Computed values

transition-state theory on rev-vdW-DF2//r²SCAN+rVV10 run on biaxially strained (+1.5%) clean Si(001)-(2×1), reaction SiHCl3(g) → SiHCl2* + Cl* (dissociative adsorption; the two halves go to the two atoms of one dimer) at whichever two nearby dimer atoms give the lowest path (bare Si and bare Si), 2.44 nm² supercell (remark: r2SCAN+rVV10 missed its lab check on barriers; a barrierless path may exist) finished: lg(r/s⁻¹) per free surface site, gas → TS, 1 Torr, 400 °C = 2.3, lg(r/s⁻¹) per free surface site, gas → TS, 1 Torr, 600 °C = 2.1, lg(r/s⁻¹) per free surface site, gas → TS, 1 Torr, 800 °C = 2.0, lg(r/s⁻¹) per free surface site, gas → TS, 1 Torr, 1000 °C = 1.9, lg(k/s⁻¹), adsorbed state → TS, at 400 °C = 10.8, lg(k/s⁻¹), adsorbed state → TS, at 600 °C = 11.0
HSE06 run on zinc monoxide, Fe substituting for Zn, lowest formation energy configuration for each q (remark: not checked against measurements) finished: algebraically smallest eigenvalue of P_ij, the elastic dipole tensor, in the +1 charge state with E_F at the valence-band edge (positive if the crystal expands) = 0.9 eV, P_2 (principal elastic dipole components ordered P_1 ≤ P_2 ≤ P_3, positive = expansive), q = +1, E_F = E_VBM = 2.2 eV, largest eigenvalue of the defect force-dipole tensor at charge +1, with the Fermi level at the valence band edge (positive when the defect expands the lattice) = 2.2 eV
a collision-limit estimate on CCSD(T)//PBE0-D3(BJ) run on gas-phase reaction ReI(CO)5 → ReI(CO)4 + CO (remark: not checked against measurements) finished: log10 of an upper bound on the high-pressure rate constant in s⁻¹ at 200 °C = 4.0, log10 of an upper bound on the high-pressure rate constant in s⁻¹ at 300 °C = 6.5, log10 of an upper bound on the high-pressure rate constant in s⁻¹ at 400 °C = 8.2
rev-vdW-DF2//r²SCAN+rVV10 run on bare Co(0001) surface, tricarbonyl(trimethylenemethane)ruthenium adsorbed on a full inhibitor layer of ethanol (bound by EtOH → C2H5O* + ½ H2; 5.4 per nm²), less one molecule per cell,, surface cell area 1.47 nm² (remark: not checked against measurements; the reference layer relaxed to a lower form) finished: adsorption energy for molecular (undissociated) adsorption, negative if favourable = -0.41 eV
r²SCAN on r²SCAN+rVV10 geometries run on bare CoSi2(111) slab whose topmost trilayer is Si–Co–Si, O atom (bonded to C and Si, and to Si of the surface; one of 3 alike) of intact adsorbed Si(OEt)4, surface coverage 0.91 nm⁻² finished: ground-state Bader charge of O = -1.45 e, QTAIM charge of O in the presence of the core hole, including the hole's charge = -0.89 e, change in adsorbate Bader electron population from the ground state to the core-hole state (overestimates electron transfer) = 0.51, range of initial-state O 1s core-level shifts among like atoms (max − min) = 0.31 eV
ωB97X-D3(BJ) run on gaseous Nb(HCOO)Br4 finished: molecular dipole moment = 1.09 D
PBEsol run on Ag [Fm-3m], (775) surface, unreconstructed, vicinal to (111) (remark: not checked against measurements) finished: surface energy σ = 1.08 J/m^2 [lab value: Ag (Fm-3m): mean surface energy 1.14 J/m² (crystal-vapor)]
RPBE//rev-vdW-DF2 run on step Al(N(CH3)2)I2* → AlI2* + N(CH3)2* on the Al/Sc-terminated Al3Sc(111) surface (remark: this method puts whole depositions too far uphill) finished: energy of reaction with all species adsorbed separately = 0.40 eV
transition-state theory on ωB97M-V//PBE0-D3(BJ) run on the gas-phase reaction Ti(OMe)3(OEt) → TiH(OMe)3 + MeCHO (remark: not checked against measurements; the saddle lies below the separated products) finished: log10 of the high-pressure-limit rate constant in s⁻¹ at 200 °C = -9.4, log10 of the high-pressure-limit rate constant in s⁻¹ at 300 °C = -5.4, log10 of the high-pressure-limit rate constant in s⁻¹ at 400 °C = -2.5
harmonic transition-state theory on rev-vdW-DF2 run on splitting of adsorbed SiF4 into adsorbed SiF3 and one fluorine adatom on the silicon-terminated (10-11) plane of hexagonal MoSi2 (remark: this method missed its lab check on barriers) finished: log10 of the forward rate constant in s⁻¹ at 200 °C = 1.9, log10 of the forward rate constant in s⁻¹ at 300 °C = 3.6, log10 of the forward rate constant in s⁻¹ at 400 °C = 4.8, log10 k_b (s⁻¹ per site, unit coverages) at 300 °C = 1.6, common logarithm of the reaction probability per molecule striking the surface from the gas at 300 °C = -9.6
r²SCAN-D4//ωB97X-D3(BJ) run on gaseous Te(SiH3)2, name: bis(silyl)tellurium (remark: not checked against measurements) finished: vertical ionisation energy (VIE) = 8.44 eV, adiabatic ionization energy = 8.17 eV, electron affinity (adiabatic) = 0.45 eV, negative-ion vertical detachment energy = 1.82 eV
ωB97M-V//ωB97X-D3(BJ) run on gaseous SF3, name: sulfur trifluoride finished: sulfur 3p content of the orbital vacated by vertical electron removal = 63 %, fluorine 2p content of the orbital vacated by vertical electron removal = 34 %, RMS radius of the orbital vacated by vertical ionization = 1.4 angstrom
r²SCAN+rVV10 run on antipolar orthorhombic (Pbca) HfO2 doped with 3.12 cat.% Ba, charge-compensated by oxygen vacancies on 1.56% of the O sites, lattice-matched to the polar phase's (001) plane under -2% biaxial strain, own minimum-energy orientation, cation disorder from a single Hf31BaO63 SQS (remark: not checked against measurements) finished: calculated band gap E_g (counting any defect levels) = 4.66 eV
PBEsol on rescaled r²SCAN geometries run on TaN [P-62m], neutral Ta vacancy, the lowest of the inequivalent Ta sites, removed Ta referred to the pure element (remark: not checked against measurements) finished: E_f = 3.28 eV
RPBE run on cobalt monosilicide [No. 198], Ru substituting for Si (remark: not checked against measurements; it's magnetic in only some functionals) finished: formation energy relative to the most stable Ru site in the extreme Co-rich limit, where a native defect has zero formation energy = 0.76 eV, formation energy relative to the most stable Ru site in the extreme Si-rich limit, where a native defect has zero formation energy = 4.21 eV, formation energy relative to the most stable Ru site, at the midpoint of the chemical potential range = 2.49 eV
DD-PBE0 on HSE06 geometries run on indium gallium zinc oxide [No. 10], Ag substituting for Ga, Ga and Zn ordered in rows, charge +1, spin 1/2, about Cs symmetry, nucleus: O with 2 Zn at 1.99 to 2.00 Å, 1 Ga at 2.14 Å and 1 Ag at 2.25 Å, with the most spin finished: isotropic ¹⁷O HFCC = -44.1 MHz, ¹⁷O anisotropic hfi parameter (A∥ − a)/2 = -98.1 MHz, ¹⁷O NQCC = -12.2 MHz, Voronoi spin population of the atom = 0.629 electrons
PBEsol run on Mo [Im-3m], (5 4 -1) surface, unreconstructed, vicinal to (110) (remark: not checked against measurements) finished: surface energy σ = 3.31 J/m^2
RPBE//r²SCAN+rVV10 run on (010) surface of β-Ga2O3, hydroxylated with 5.8 terminal and 5.8 bridging OH groups per nm², following replacement of 2.9 of these groups per nm² with bromine atoms, reaction OH(surface) + HBr(g) → Br(surface) + H2O(g), 1.37 nm² supercell (remark: not checked against measurements) finished: average reaction energy from zero to this coverage = -0.58 eV, avg. reaction energy, initial coverage 0.7 nm⁻², final coverage as stated = -0.57 eV
ωB97M-V//ωB97X-D3(BJ) run on Co⁻ formation from gas-phase CoO⁻ by oxygen atom loss (remark: not checked against measurements; unsure, as CCSD(T) disagrees; a ground state's spin is unsure) finished: dissociation energy at 0 K = 4.58 eV
r²SCAN on HSE06 geometries run on MgO [Fm-3m], interstitial O, charge -1, spin 1/2, about D3d symmetry, nucleus: Mg with 6 O at 1.85 to 2.25 Å, 1.85 Å from the atom with the most spin, mean of 6 alike (remark: this charge is never the stable one; the isotropic part lacks core polarization) finished: ²⁵Mg isotropic hyperfine coupling constant = 3.03 MHz, anisotropic ²⁵Mg hyperfine coupling constant b (A∥ = a + 2b) = -0.20 MHz
B2GP-PLYP-D3(BJ)//ωB97X-D3(BJ) run on the gas-phase dissociation GaMe2(OPh) → GaMe2 + OPh (remark: not checked against measurements; spin-contaminated) finished: bond dissociation energy at 0 K = 3.73 eV
RPBE//r²SCAN+rVV10 run on pristine (110) facet of InP, reaction AsH3(g) → AsH2* + H* (dissociative adsorption; AsH2 goes to the In atom and H to the P atom) at two bonded surface atoms (bare In and bare P), cell area 1.47 nm² (remark: r2SCAN+rVV10 missed its lab check on barriers) finished: barrier height ΔE‡ referenced to the adsorbed reactant state = 1.04 eV, relative energy of the TS (separated reactants = 0) = 0.94 eV, reverse activation energy = 1.41 eV
rev-vdW-DF2 run on pristine (001) facet of monoclinic-phase HfO2, ordered monolayer of the thiol C8H18S (R-SH → RS* + H*, R = octyl, H* on a surface anion), 3.79 molecules/nm², 1 per cell (remark: this kind of calculation missed its lab check) finished: monolayer height, measured from the uncoated surface's highest atom to the molecules' highest atom with H omitted = 7.9 angstrom
r²SCAN ΔSCF on HSE06 geometries run on SiO2/Al0.25Ga0.75N (polar faces), N atom (bonded to 2 Al at 1.90 to 1.92 Å and 2 Ga at 1.98 to 2.00 Å; 3.2 Å into the Al0.25Ga0.75N from the interface at the N face (000-1) of Al0.25Ga0.75N) in a stack (remark: atoms' shifts narrowly missed their lab check; one small model of the interface) finished: N 1s CLS vs. mean BE inside Al0.25Ga0.75N = 0.12 eV
r²SCAN run on amorphous In-Ga oxide (In:Ga = 1:2), O atom (bonded to 3 Ga at 1.83 to 2.02 Å), defect-free, quenched sample 1 (remark: such values missed their lab check; a learned potential made the glass) finished: electric quadrupole coupling constant C_Q of the O-17 nucleus = 5.18 MHz, EFG asymmetry parameter η = 0.35
PBEsol + transition-state theory with r²SCAN vibrations run on Mo3Al [Pm-3n], interstitial Al (remark: the same calculation in r2SCAN missed its lab check on diffusion in compounds) finished: lg D of the migrating defect, D in cm² s⁻¹, 300 °C = -6.0
rev-vdW-DF2 run on substitutional C on one Si site 5.1 Å below the Si-terminated PtSi(011) surface, lattice parameters b < a < c, C moves off the lattice site on relaxation finished: C z-coordinate relative to the top atoms of the clean slab (positive towards vacuum) = -3.19 angstrom, off-centre displacement of the carbon atom = 2.14 angstrom, C–Si NN distance = 1.84 angstrom, C–Pt NN distance = 2.03 angstrom, Bader charge on C = -1.43 e, maximum atomic displacement d_max in the host = 0.49 angstrom
B3LYP-D4/C-PCM with no outer waters run on [HfF5(H2O)2]- (solvent: water), pentagonal bipyramidal, S = 0 finished: O–H bond length of the H with the most positive partial charge = 0.970 angstrom, E_ZPE = 150.5 kJ/mol, CN_Hf = 7
CCSD(T)//ωB97X-D3(BJ) run on SOI + I channel of gas-phase SOI2 dissociation (remark: not checked against measurements) finished: bond dissociation energy at 0 K = 1.00 eV
scalar-relativistic Hartree-Fock run on isolated neutral La–Ta atom pair, lowest electronic state found, relative to the separated-atom limit (remark: not checked against measurements; lacks spin-orbit coupling, which matters here) finished: interaction energy at a separation of 1.1 Å = 204.6 eV, interaction energy at a separation of 1.2 Å = 134.6 eV, interaction energy at a separation of 1.3 Å = 88.98 eV, interaction energy at a separation of 1.4 Å = 58.89 eV, interaction energy at a separation of 1.5 Å = 38.57 eV, interaction energy at a separation of 1.6 Å = 25.08 eV
LDA on r²SCAN geometries run on BN [F-43m], intrinsic stacking fault on (111), under 2% compressive biaxial strain in the plane finished: electron potential-energy step across the fault, towards the cation face = 0.046 eV
r²SCAN run on 3C-carborundum, Cu substituting for Si, lowest formation energy configuration for each q (remark: the spin is unsure; not checked against measurements) finished: relaxation volume of the defect with charge -1, electron chemical potential at the VBM = 3.6 Å^3, relaxation volume in charge state -1 with the Fermi level at the conduction band minimum = 4.0 Å^3, strain derivative of the defect formation energy, dE_f/dε, for biaxial tension in the (001) plane, q = -1, E_F at the VBM = -68 meV/%, strain sensitivity of the defect formation energy under [110] uniaxial tensile stress, signed minimum over orientations (q = -1, Fermi level at VBM) = -48 meV/%, maximum strain derivative of the defect formation energy over orientations, uniaxial tension along [110], charge state -1, Fermi level at the VBM = -24 meV/%